DFT results

| Formula | System | Theory | Remark | Shortest edge length of the pseudo-cubic unit cell [Å] | Second-longest pseudocubic lattice parameter [Å] | Length of the longest pseudocubic cell edge [Å] |
|---|---|---|---|---|---|---|
| ZrO2 in the monoclinic P21/c phase, Gd substituting on 6.25% of cation sites and F on 3.12% of anion sites | zero external stress, random alloy modelled by one Zr30Gd2O62F2 SQS | r2SCAN meta-GGA | not checked against measurements | 5.185 | 5.237 | 5.362 |
| P21/c Hf0.5Zr0.5O2 with 6.25% of the cations replaced by Ca, charge-balanced by O vacancies at 3.12% site concentration | coherent with the (111) plane of the polar phase at +2% biaxial strain, in its own most stable orientation, one SQS supercell (Hf15Zr15Ca2O62) | DFT-LDA | not checked against measurements | 4.923 | 5.080 | 5.288 |
| polar orthorhombic (Pca21) HfO2 with Si on 6.25% of the cation sites | coherent with the (001) plane of the polar phase at +2% biaxial strain, in its own most stable orientation, one SQS supercell (Hf30Si2O64) | r2SCAN meta-GGA | not checked against measurements | 4.960 | 5.097 | 5.404 |
| monoclinic (P21/c) Hf0.5Zr0.5O2 with Ge on 3.12% of the cation sites | stress-free, one quasi-random Zr16Hf15GeO64 cell | HSE06 hybrid DFT | not checked against measurements | 5.129 | 5.162 | 5.327 |
| tetragonal HfO2 (P42/nmc) whose cation sites are 3.12% Al and 3.12% Sc and whose O sites are 1.56% vacant for charge compensation | zero external stress, random alloy modelled by one Hf30AlScO63 SQS | DFT (PBEsol) | not checked against measurements; the tetragonal cell is distorted, and is tetragonal only on average | 5.050 | 5.074 | 5.162 |
| tetragonal (P42/nmc) ZrO2 with S on 3.12% of the anion sites | variable-cell relaxation to zero stress, Zr32O62S2 supercell | r2SCAN meta-GGA | not checked against measurements; the tetragonal cell is distorted, and is tetragonal only on average | 5.140 | 5.151 | 5.301 |
| tetragonal (P42/nmc) ZrO2 | clamped to the polar phase's (101) plane at +1% biaxial strain, in its own lowest orientation | DFT (PBEsol) | not checked against measurements | 5.072 | 5.101 | 5.196 |
| gallium-doped Hf0.5Zr0.5O2 in the polar Pca2_1 phase, Ga on 6.25% of cation sites with compensating V_O on 1.56% of O sites | coherent with the (001) plane of the polar phase at -3% biaxial strain, in its own most stable orientation, one SQS supercell (Hf15Zr15Ga2O63) | r2SCAN+rVV10 | not checked against measurements | 4.876 | 5.086 | 5.301 |
| monoclinic P21/c HfO2 with Zr replacing 50% of the cations, the Zr filling neighbouring cation planes one after another, normal to the polar phase's c axis | variable-cell relaxation to zero stress, Hf16Zr16O64 supercell | r2SCAN+rVV10 | - | 5.108 | 5.209 | 5.274 |
| antipolar orthorhombic (Pbca) ZrO2 with Si on 6.25% of the cation sites and uncompensated vacancies on 3.12% of the O sites | stress-free, one quasi-random Zr30Si2O62 cell | r2SCAN+rVV10 | not checked against measurements | 5.011 | 5.088 | 5.236 |
| antipolar Pbca-ZrO2 with 3.12% of the host cations replaced by barium and 1.56% of the oxygen sites left vacant to compensate | coherent with the (001) plane of the polar phase at -1% biaxial strain, in its own most stable orientation, one SQS supercell (Zr31BaO63) | DFT-LDA | not checked against measurements | 4.967 | 5.087 | 5.180 |
| monoclinic (P21/c) ZrO2 with Sr on 3.12% of the cation sites and W on 3.12% of the cation sites | stress-free, one quasi-random Zr30SrWO64 cell | DFT (PBEsol) | not checked against measurements | 5.139 | 5.223 | 5.292 |
| tetragonal P42/nmc Hf0.75Zr0.25O2 with La substituting 6.25% of the cation sites and charge-compensating vacancies on 1.56% of the O sites | zero external stress, random alloy modelled by one Hf23Zr7La2O63 SQS | HSE06 hybrid DFT | not checked against measurements; the tetragonal cell is distorted, and is tetragonal only on average | 5.119 | 5.125 | 5.193 |
| P21/c Hf0.5Zr0.5O2 with 6.25% of the cations replaced by Al, charge-balanced by O vacancies at 1.56% site concentration | coherent with the (001) plane of the polar phase at +3% biaxial strain, in its own most stable orientation, one SQS supercell (Hf15Zr15Al2O63) | DFT (PBEsol) | not checked against measurements | 5.081 | 5.165 | 5.387 |
| Al-doped m-ZrO2 (space group P21/c), 6.25 cat.% Al, with 1.56% compensating and 1.56% uncompensated vacancies on the O sites | zero external stress, random alloy modelled by one Zr30Al2O62 SQS | HSE06 hybrid DFT | not checked against measurements | 5.145 | 5.161 | 5.308 |
| P21/c HfO2 with 6.25% of the cations replaced by Y, charge-balanced by O vacancies at 1.56% site concentration | coherent with the (001) plane of the polar phase at -2% biaxial strain, in its own most stable orientation, one SQS supercell (Hf30Y2O63) | r2SCAN+rVV10 | not checked against measurements | 4.934 | 5.140 | 5.347 |
| antipolar orthorhombic (Pbca) HfO2 where W fills 12.5% and charge-compensating vacancies fill 6.25% of the cation sites | zero external stress, random alloy modelled by one Hf26W4O64 SQS | r2SCAN+rVV10 | not checked against measurements | 4.956 | 5.042 | 5.197 |
| tetragonal Hf0.5Zr0.5O2:Ge (P42/nmc, Ge at 6.25% of cations) | coherent with the (111) plane of the polar phase at -1% biaxial strain, in its own most stable orientation, one SQS supercell (Hf15Zr15Ge2O64) | r2SCAN meta-GGA | not checked against measurements; the tetragonal cell is distorted, and is tetragonal only on average | 5.076 | 5.107 | 5.246 |
| Sn-substituted Hf0.5Zr0.5O2 (monoclinic, P21/c) with a Sn cation fraction of 37.5% | zero external stress, random alloy modelled by one Sn12Hf10Zr10O64 SQS | DFT (PBEsol) | not checked against measurements; the monoclinic phase is strongly distorted | 5.056 | 5.141 | 5.444 |
| tetragonal P42/nmc ZrO2 with Sr substituting 3.12% of the cation sites and charge-compensating vacancies on 1.56% of the O sites | coherent with the (111) plane of the polar phase at -1% biaxial strain, in its own most stable orientation, one SQS supercell (Zr31SrO63) | DFT (PBEsol) | not checked against measurements | 5.081 | 5.081 | 5.180 |
| tetragonal P42/nmc HfO2 with Cr substituting 18.8% of the cation sites and charge-compensating vacancies on 4.69% of the O sites | zero external stress, random alloy modelled by one Hf26Cr6O61 SQS | DFT-LDA | not checked against measurements; the tetragonal cell is distorted, and is tetragonal only on average | 4.967 | 4.976 | 5.032 |
| P21/c Hf0.5Zr0.5O2 with 6.25% of the cations replaced by La, charge-balanced by O vacancies at 1.56% site concentration | coherent with the (001) plane of the polar phase at +3% biaxial strain, in its own most stable orientation, one SQS supercell (Hf15Zr15La2O63) | r2SCAN meta-GGA | not checked against measurements | 5.137 | 5.230 | 5.457 |
| tetragonal (P42/nmc) ZrO2 with Y on 12.5% of the cation sites and compensating vacancies on 3.12% of the O sites | stress-free, one quasi-random Zr28Y4O62 cell | r2SCAN+rVV10 | - | 5.124 | 5.126 | 5.156 |
| non-polar orthorhombic (Pbcn) HfO2 with Y on 3.12% of the cation sites, Sc on 3.12% of the cation sites and compensating vacancies on 1.56% of the O sites | stress-free, one quasi-random Hf30YScO63 cell | DFT (PBEsol) | not checked against measurements | 4.946 | 5.196 | 5.661 |